amorphous HfO2 with 6.7 F per nm², reaction Hf(NMe2)4 → Hf(NMe2)3* + NMe2* (Hf(NMe2)4 = tetrakis(dimethylamido)hafnium), 1.19 nm² cell, gas at 10 Pa; transition-state theory on ωB97M-V//r2SCAN+rVV10 (remark: r2SCAN+rVV10 missed its lab check on sticking probabilities; a lower path may exist; one patch of a glass that a learned potential made; the product can fall back, so it assumes a further step that takes 1 s; the saddle may be that of another motion; the slab has a lower form); log10 of the site-normalised net rate (s⁻¹) at 150 °C, parallel reactions not considered: -2.0; log10 of the site-normalised net rate (s⁻¹) at 250 °C, parallel reactions not considered: 1.3; log10 of the site-normalised net rate (s⁻¹) at 350 °C, parallel reactions not considered: 2.3; log10 of the site-normalised net rate (s⁻¹) at 450 °C, parallel reactions not considered: 2.1
(101)-oriented α-cristobalite SiO2 with single ≡Si–OH groups at a surface concentration of 4.9 nm⁻², reaction O-H* + HfCl4 → O-HfCl3* + HCl at a full inhibitor layer of (dimethylamino)trimethylsilane (bound by SiMe3(NMe2) + H* → SiC3H9* + C2H7N; 2.5 per nm²), less one molecule per cell,, at a gas pressure of 10 Pa, in a 1.63 nm² simulation cell; transition-state theory on HSE06-D3(BJ)//r2SCAN+rVV10 (remark: not checked against measurements; from a constrained structure, not a true saddle; with estimated vibrations); log10 of the site-normalised net rate (s⁻¹) at 150 °C, parallel reactions not considered: 4.1; log10 of the site-normalised net rate (s⁻¹) at 250 °C, parallel reactions not considered: 3.9; log10 of the site-normalised net rate (s⁻¹) at 350 °C, parallel reactions not considered: 3.4
clean (100)-oriented TiN surface, reaction NiCp2 → Ni(C5H5)* + C5H5* (NiCp2 = bis(cyclopentadienyl)nickel), at a gas pressure of 10 Pa, in a 1.16 nm² simulation cell; transition-state theory on optB88-vdW//r2SCAN+rVV10 (remark: r2SCAN+rVV10 missed its lab check on sticking probabilities; from a constrained structure, not a true saddle; the adsorbed molecule has a nearly broken bond; with estimated vibrations); log10 of the site-normalised net rate (s⁻¹) at 150 °C, parallel reactions not considered: 4.3; log10 of the site-normalised net rate (s⁻¹) at 250 °C, parallel reactions not considered: 4.2; log10 of the site-normalised net rate (s⁻¹) at 350 °C, parallel reactions not considered: 4.2; log10 of the site-normalised net rate (s⁻¹) at 450 °C, parallel reactions not considered: 4.2
clean Cu(111) surface, reaction [C4H9S]* + SiH2(NEt2)2 → NEt2* + [C4H9S]SiH2(NEt2) (SiH2(NEt2)2 = bis(diethylamino)silane) at a full inhibitor layer of butanethiol (bound by BuSH → C4H9S* + ½ H2; 6.1 per nm²), at a gas pressure of 10 Pa, in a 1.48 nm² simulation cell; transition-state theory on r2SCAN+rVV10 (remark: not checked against measurements; a surface atom is drawn up, over an unknown barrier; from a constrained structure, not a true saddle; the final products' energy is unknown; with estimated vibrations); log10 of the site-normalised net rate (s⁻¹) at 150 °C, parallel reactions not considered: -43.1; log10 of the site-normalised net rate (s⁻¹) at 250 °C, parallel reactions not considered: -35.4; log10 of the site-normalised net rate (s⁻¹) at 350 °C, parallel reactions not considered: -30.1